DFT results

According to r²SCAN+rVV10 with HSE06 band edges, P4/mmm MnIr(110) on P63mc CdS(10-10) (remark: this method failed a lab check: a barrier's change between two metals on one substrate) has a Schottky barrier to the conduction band of 0.33 eV and a Schottky barrier to the valence band of 1.86 eV.
At the r²SCAN+rVV10 with HSE06 band edges level, the FeAs2(101) (Pnnm)/MnO2(110) (P42/mnm) interface shows an Ev(FeAs2) - Ev(MnO2) of 0.85 eV and an Ec(FeAs2) - Ec(MnO2) of 0.40 eV.